Calculated properties

Q: What does LDA give for a neutral H_i center in ordered Si0.5Ge0.5 (space group Cm) (supercell of 32 atoms, under germanium-rich conditions) (remark: doubtful: it includes the strain energy of another functional's geometry)?
A: The formation energy is 1.29 eV.

Q: What does LDA give for a free-standing 2D crystal of 2H-tungsten(IV) telluride (layer number N = 1)?
A: The electron affinity is 3.84 eV.

Q: What does r²SCAN give for Zr6GaTe2 (zirconium gallium telluride) (space group P-62m)?
A: The density is 7.348 g/cm³, the mean distance to the nearest neighbour is 2.866 Å, the lattice constant a is 7.601 Å, the lattice constant c is 3.940 Å and the mean distance from Zr to its 11 nearest neighbours is 3.159 Å.

When Te (γ-Se type, P3121) is measured, the density is 6237 kg/m³.
Q: What does PBE give for Te (tellurium) (space group C2)?
A: The lattice constant a is 7.763 Å, the lattice constant b is 4.482 Å, the lattice constant c is 5.954 Å, the density is 6.136 g/cm³, the mean distance to the nearest neighbour is 2.887 Å and the mean distance from Te to its 2 nearest neighbours is 2.888 Å.

Task: estimate the HSE06@PBE result for a (11-20)-oriented surface of BaCO3 (barium carbonate) (space group R3m) (t_film = 10.8 Å).
Answer: electron affinity 0.98 eV

Q: What does SevenNet-l3i5 (machine-learned potential) give for MgCd2ZnS2O2 (space group Amm2)?
A: The volume is 19.7 Å³/atom.

Task: estimate the PBE+D3(BJ) result for Si substituting for N in zinc-blende GaN (space group F-43m) (1 in 16) (remark: doubtful: the moment doesn't fit the electron count, so bands are partly filled on this k-mesh).
Answer: net spin moment of the cell 0.856 μB and largest spin moment on one atom 0.238 μB

Task: estimate the PBE result for zincblende Sn0.5Ge0.5.
Answer: volume 29.9 Å³/atom

Task: estimate the r²SCAN result for a P_C center in Ti3C2Si MAX phase (1 of 16 replaced).
Answer: substitution energy 1.42 eV

Task: estimate the PBEsol result for a (11-20)-oriented surface of ordered Ga0.5Al0.5N (space group R-3m) (t_film = 7.3 Å).
Answer: mean distance to the nearest neighbour 1.980 Å, distance between the film's outermost nuclei 5.776 Å and shortest distance between two atoms 1.925 Å

Task: estimate the r²SCAN result for a (111)-oriented surface of Mg3P2 (trimagnesium diphosphide) (space group Pn-3m) (t_film = 6.9 Å).
Answer: surface energy 0.49 J/m2

Q: What does PBE give for intermetallic Fe2Co (space group Fmmm)?
A: The lattice constant a is 2.834 Å, the lattice constant b is 4.038 Å, the lattice constant c is 12.05 Å, the density is 8.218 g/cm³, the mean distance to the nearest neighbour is 2.449 Å and the shortest distance between two atoms is 2.449 Å.

Experimentally, LiNbO3 (R3c) has a C44 of 60.1 GPa (trigonal, single crystal, 293 K, ultrasonic), a Poisson's ratio of 0.25, a longitudinal speed of sound of 6570 m/s, a transverse speed of sound of 3600 m/s (single crystal, quasi-shear wave, about 5 deg from Z axis in Y-Z plane) and a Debye temperature of 583 K (4 to 10 K, calorimetric, niobium-rich crystal, heat capacity).
Task: estimate the PBEsol result for ferroelectric lithium metaniobate.
Answer: elastic constant C44 61.70 GPa, Poisson's ratio (Hill average) 0.258, longitudinal speed of sound in a polycrystal 6.637 km/s, transverse speed of sound in a polycrystal 3.792 km/s and elastic Debye temperature 572.8 K

Q: What does LDA give for a free-standing 2D crystal of WSSe (space group R3m) (layer number N = 1) (remark: doubtful)?
A: The ionization potential is 5.43 eV.

Q: What does GW (G0W0@PBE) give for Hf2ZrTiO8 (space group P-42m)?
A: The computed band gap is 5.27 eV.

Q: What does PET-OMAD-S (machine-learned potential) give for the (11-20) surface of α-GeTe (space group R3m) (8.5 Å film)?
A: The surface energy is 0.32 J/m2.

Q: What does PET-MAD-S 1.6 (machine-learned potential) give for a (010)-oriented surface of Ta3CN2 (space group Amm2) (t_film = 9.2 Å)?
A: The surface energy is 3.09 J/m2.

Q: What does MACE-MPA-0 (machine-learned potential) give for GeSiO4 (space group C2221)?
A: The volume is 15.7 Å³/atom.

Task: estimate the r²SCAN result for WRuO4 (tungsten ruthenium oxide) (space group Cmmm) (remark: doubtful: it includes the strain energy of another functional's geometry).
Answer: formation energy -1.69 eV/atom

Task: estimate the PBEsol result for a (010)-oriented surface of HfZrNbN3 (hafnium zirconium niobium nitride) (space group Imm2) (t_film = 6.8 Å) (remark: doubtful: it includes the strain energy of another functional's geometry).
Answer: surface energy 1.78 J/m2

Task: estimate the LDA result for Co3Ni3Sn4Te2S2 (space group Cm).
Answer: density of states within about 0.4 eV of the Fermi level 0.681 states/eV per atom

Task: estimate the PET-OMat-S (machine-learned potential) result for an As_Ge center in diamond-cubic germanium (space group Fd-3m) (1 of 32 replaced).
Answer: substitution energy 0.14 eV

Task: estimate the PBE result for a (11-20)-oriented surface of Hf2Ti2CN3 (space group R-3m) (t_film = 7.8 Å).
Answer: computed band gap 0.00 eV

Task: estimate the revPBE result for TiNiSi2 (space group Pmn21).
Answer: density of states within about 0.2 eV of the Fermi level 0.369 states/eV per atom